Computed values

We ran r2SCAN on an O atom (bonded to 2 Ga and 1 Zn at 1.84 to 1.91 Å) in Ga-Zn-O in the amorphous phase (Ga:Zn at. ratio 2:1) (pristine structure from quench run 8) (remark: such values missed their lab check; a learned potential made the glass) and found that its ¹⁷O quadrupole coupling C_Q (eQV_zz/h) is 5.01 MHz and its ηQ is 0.66.

When an O atom (neighbours Ga at 1.90 Å (which has 4 O), Zn at 1.92 Å (4 O), Ga at 1.95 Å (5 O), Zn at 2.40 Å (4 O); 2.44 Å from the defect) at interstitial H (charge -1; as H on metal; nearest metals Ga at 1.7 Å, Zn at 1.9 Å, Zn at 2.6 Å, Ga at 3.1 Å and Ga at 3.3 Å) in non-crystalline In–Ga–Zn oxide with [In]:[Ga]:[Zn] = 1:4:1 is calculated with HSE06 on r²SCAN geometries (remark: such values missed their lab check; a learned potential made the glass; usually not the lowest form at this charge), the ¹⁷O quadrupole coupling C_Q (eQV_zz/h) is 4.69 MHz and the ηQ is 0.47.

When an O atom (bonded to 2 Ga and 1 Zn; 2.60 Å from the defect) at interstitial H (charge -1; as H on metal; nearest metals Ga at 1.5 Å, Zn at 2.3 Å, Ga at 3.1 Å, Ga at 3.2 Å and Ga at 3.2 Å) in non-crystalline In–Ga–Zn oxide with [In]:[Ga]:[Zn] = 1:2:1 is calculated with r2SCAN (remark: such values missed their lab check; a learned potential made the glass; usually not the lowest form at this charge), the ¹⁷O quadrupole coupling C_Q (eQV_zz/h) is 4.67 MHz and the ηQ is 0.59.

We ran r2SCAN on an O atom (bonded to 2 In, 1 Ga and 1 Zn at 1.93 to 2.17 Å) in non-crystalline In–Ga–Zn oxide with [In]:[Ga]:[Zn] = 3:2:1 (pristine structure from quench run 3) (remark: such values missed their lab check; a learned potential made the glass) and found that its ¹⁷O quadrupole coupling C_Q (eQV_zz/h) is 2.64 MHz and its ηQ is 0.15.

We ran r2SCAN on an O atom (bonded to 1 Ga and 2 Zn at 1.82 to 1.91 Å) (the lower in coupling of 2 such) in Ga-Zn-O in the amorphous phase (Ga:Zn at. ratio 1:1) (pristine structure from quench run 7) (remark: such values missed their lab check; a learned potential made the glass; the sign means little, as η is near 1) and found that its ¹⁷O quadrupole coupling C_Q (eQV_zz/h) is -5.12 MHz and its ηQ is 0.92.

We ran LAK on r²SCAN geometries on an O atom (bonded to 2 In and 2 Zn; 3.29 Å from the defect) at an O vacancy holding one H (charge +1; as H on metal; the missing O was bonded to 2 In and 2 Zn; nearest metals Zn at 1.8 Å, In at 2.0 Å, In at 2.5 Å, Zn at 2.7 Å and In at 3.5 Å) in non-crystalline In–Ga–Zn oxide with [In]:[Ga]:[Zn] = 2:1:3 (remark: such values missed their lab check; a learned potential made the glass; the sign means little, as η is near 1) and found that its ¹⁷O quadrupole coupling C_Q (eQV_zz/h) is -1.63 MHz.

When an O atom (bonded to 1 In, 1 Ga and 1 Zn at 1.81 to 2.07 Å) in non-crystalline In–Ga–Zn oxide with [In]:[Ga]:[Zn] = 2:3:1 (pristine structure from quench run 8) is calculated with HSE06 on r²SCAN geometries (remark: such values missed their lab check; a learned potential made the glass), the ¹⁷O quadrupole coupling C_Q (eQV_zz/h) is 4.57 MHz.

When an O atom (bonded to 3 In; 3.30 Å from the defect) at interstitial H (charge +1; as a hydroxyl; nearest metals In at 2.6 Å, In at 2.6 Å, In at 2.9 Å, In at 3.4 Å and In at 3.5 Å) in In-Zn-O in the amorphous phase (In:Zn at. ratio 2:1) is calculated with r2SCAN (remark: such values missed their lab check; a learned potential made the glass), the ¹⁷O quadrupole coupling C_Q (eQV_zz/h) is 4.20 MHz and the ηQ is 0.50.

When an O atom (bonded to 4 In at 2.17 to 2.32 Å) in amorphous In2O3 (defect-free, quenched sample 5) is calculated with HSE06 on r²SCAN geometries (remark: such values missed their lab check; a learned potential made the glass), the ¹⁷O quadrupole coupling C_Q (eQV_zz/h) is 1.95 MHz.

We ran LAK on r²SCAN geometries on an O atom (bonded to 3 In; 3.23 Å from the defect) at interstitial H (charge +1; as a hydroxyl; nearest metals In at 2.5 Å, In at 2.6 Å, In at 2.8 Å, Ga at 2.8 Å and In at 3.1 Å) in In-Ga-O in the amorphous phase (In:Ga at. ratio 2:1) (remark: such values missed their lab check; a learned potential made the glass) and found that its ¹⁷O quadrupole coupling C_Q (eQV_zz/h) is 5.06 MHz.

We ran r2SCAN on an O atom (bonded to 2 Ga and 1 Zn at 1.82 to 1.95 Å) (the higher in coupling of 2 such) in Ga-Zn-O in the amorphous phase (Ga:Zn at. ratio 5:1) (pristine structure from quench run 8) (remark: such values missed their lab check; a learned potential made the glass) and found that its ¹⁷O quadrupole coupling C_Q (eQV_zz/h) is 5.46 MHz and its ηQ is 0.16.

When an O atom (bonded to 1 In and 3 Zn; 2.99 Å from the defect) at an O vacancy (charge 0; the missing O was bonded to 4 Zn; nearest metals Zn at 1.4 Å, Zn at 1.6 Å, Zn at 1.7 Å, Zn at 2.3 Å and Zn at 3.1 Å) in In-Zn-O in the amorphous phase (In:Zn at. ratio 1:2) is calculated with LAK on r²SCAN geometries (remark: such values missed their lab check; a learned potential made the glass), the ¹⁷O quadrupole coupling C_Q (eQV_zz/h) is 2.00 MHz.

When an O atom (neighbours In at 2.12 Å (which has 4 O), In at 2.13 Å (4 O), In at 2.28 Å (6 O), In at 2.40 Å (6 O); 2.31 Å from the defect) at an O vacancy (charge +2; the missing O was bonded to 2 In and 2 Zn; nearest metals Zn at 2.1 Å, In at 2.2 Å, In at 2.4 Å, Zn at 3.1 Å and In at 3.8 Å) in non-crystalline In–Ga–Zn oxide with [In]:[Ga]:[Zn] = 3:1:1 is calculated with HSE06 on r²SCAN geometries (remark: such values missed their lab check; a learned potential made the glass), the ¹⁷O quadrupole coupling C_Q (eQV_zz/h) is 2.83 MHz and the ηQ is 0.20.

When an O atom (neighbours Ga at 1.83 Å (which has 4 O), In at 2.06 Å (5 O), In at 2.08 Å (6 O); 2.65 Å from the defect) at an O vacancy holding one H (charge -1; as H on metal; the missing O was bonded to 1 In, 1 Ga and 1 Zn; nearest metals Ga at 1.5 Å, Zn at 1.7 Å, In at 2.3 Å, Zn at 3.0 Å and Zn at 3.3 Å) in low-density a-InGaZnO4 model with ρ = 5.24 g·cm⁻³ is calculated with HSE06 on r²SCAN geometries (remark: such values missed their lab check; a learned potential made the glass; it may ionize in a larger cell; metals trap two of the electrons, and in HSE06 such forms are almost never as stable as charge +1), the ¹⁷O quadrupole coupling C_Q (eQV_zz/h) is 6.31 MHz and the ηQ is 0.12.

We ran LAK on r²SCAN geometries on an O atom (bonded to 1 Ga and 3 Zn; 3.30 Å from the defect) at an O vacancy with one H 2.6 Å away (charge -1; as H on metal; the missing O was bonded to 4 Zn; the metals nearest to the vacant site are Zn at 1.5 Å, Zn at 1.6 Å, Zn at 1.8 Å, Zn at 2.1 Å and Zn at 3.5 Å) in Ga-Zn-O in the amorphous phase (Ga:Zn at. ratio 1:2) (remark: such values missed their lab check; a learned potential made the glass; metals trap two of the electrons, and in HSE06 such forms are almost never as stable as charge +1) and found that its ¹⁷O quadrupole coupling C_Q (eQV_zz/h) is -2.01 MHz.

When an O atom (bonded to 4 Zn at 1.89 to 2.04 Å) in amorphous In-Ga-Zn oxide (In:Ga:Zn = 5:1:6) (defect-free, quenched sample 7) is calculated with r2SCAN (remark: such values missed their lab check; a learned potential made the glass), the ¹⁷O quadrupole coupling C_Q (eQV_zz/h) is 1.70 MHz and the ηQ is 0.10.

We ran LAK on r²SCAN geometries on an O atom (bonded to 4 In; to 3 In without the defect; 2.73 Å from the defect) at an O vacancy holding two H (charge +2; as one H on metal and a hydroxyl; the missing O was bonded to 3 In; nearest metals In at 2.0 Å, In at 2.1 Å, In at 2.3 Å, Zn at 3.4 Å and In at 3.6 Å) in amorphous In-Zn oxide (In:Zn = 5:1) (remark: such values missed their lab check; a learned potential made the glass; the sign means little, as η is near 1) and found that its ¹⁷O quadrupole coupling C_Q (eQV_zz/h) is -2.14 MHz.

When an O atom (bonded to 3 Ga; 3.62 Å from the defect) at an O vacancy holding one H (charge -1; as H on metal; the missing O was bonded to 3 Ga; nearest metals Ga at 1.7 Å, Ga at 1.9 Å, Ga at 2.1 Å, Ga at 3.1 Å and Ga at 3.3 Å) in amorphous Ga2O3 is calculated with HSE06 on r²SCAN geometries (remark: such values missed their lab check; a learned potential made the glass; metals trap two of the electrons; includes a lasting rearrangement of the glass), the ¹⁷O quadrupole coupling C_Q (eQV_zz/h) is 6.05 MHz.

We ran HSE06 on r²SCAN geometries on an O atom (bonded to 3 In and 1 Zn; 3.64 Å from the defect) at an O vacancy (charge +2; the missing O was bonded to 1 In, 1 Ga and 1 Zn; nearest metals Zn at 1.8 Å, Ga at 2.0 Å, In at 2.6 Å, In at 3.3 Å and In at 3.4 Å) in non-crystalline In–Ga–Zn oxide with [In]:[Ga]:[Zn] = 3:1:2 (remark: such values missed their lab check; a learned potential made the glass; the structure isn't a minimum in HSE06) and found that its ¹⁷O quadrupole coupling C_Q (eQV_zz/h) is 1.92 MHz.

When an O atom (bonded to 1 Ga and 2 Zn at 1.82 to 1.97 Å) (the higher in coupling of 2 such) in Ga-Zn-O in the amorphous phase (Ga:Zn at. ratio 1:5) (pristine structure from quench run 4) is calculated with HSE06 on r²SCAN geometries (remark: such values missed their lab check; a learned potential made the glass), the ¹⁷O quadrupole coupling C_Q (eQV_zz/h) is 5.88 MHz.

When an O atom (bonded to 1 In and 2 Ga; 2.96 Å from the defect) at an O vacancy holding one H (charge -1; as H on metal; the missing O was bonded to 1 Ga and 2 Zn; nearest metals Zn at 1.4 Å, Ga at 1.8 Å, Zn at 2.0 Å, Zn at 3.4 Å and In at 3.6 Å) in amorphous In-Ga-Zn oxide (In:Ga:Zn = 1:1:4) is calculated with HSE06 on r²SCAN geometries (remark: such values missed their lab check; a learned potential made the glass; it may ionize in a larger cell; metals trap two of the electrons, and in HSE06 such forms are almost never as stable as charge +1), the ¹⁷O quadrupole coupling C_Q (eQV_zz/h) is 5.31 MHz.

We ran HSE06 on r²SCAN geometries on an O atom (bonded to 1 In and 2 Ga; 3.74 Å from the defect) at an O vacancy (charge 0; the missing O was bonded to 1 In and 2 Ga; nearest metals Ga at 1.4 Å, In at 1.9 Å, Ga at 2.2 Å, In at 3.6 Å and Ga at 3.7 Å) in In-Ga-O in the amorphous phase (In:Ga at. ratio 1:1) (remark: such values missed their lab check; a learned potential made the glass) and found that its ¹⁷O quadrupole coupling C_Q (eQV_zz/h) is 5.52 MHz.

When an O atom (bonded to 2 In and 1 Ga at 1.83 to 2.18 Å) in amorphous In-Ga oxide (In:Ga = 1:2) (defect-free, quenched sample 7) is calculated with HSE06 on r²SCAN geometries (remark: such values missed their lab check; a learned potential made the glass), the ¹⁷O quadrupole coupling C_Q (eQV_zz/h) is 5.77 MHz.

We ran r2SCAN on an O atom (of a hydroxyl; neighbours Zn at 1.94 Å (which has 4 O), Zn at 1.99 Å (5 O), Zn at 2.07 Å (5 O); H at 0.991 Å; 0.99 Å from the defect) at interstitial H (charge +1; as a hydroxyl; nearest metals Zn at 2.3 Å, Zn at 2.4 Å, Zn at 2.5 Å, Ga at 2.8 Å and Zn at 2.8 Å) in non-crystalline In–Ga–Zn oxide with [In]:[Ga]:[Zn] = 1:3:6 (remark: such values missed their lab check; a learned potential made the glass) and found that its ¹⁷O quadrupole coupling C_Q (eQV_zz/h) is -4.63 MHz and its ηQ is 0.32.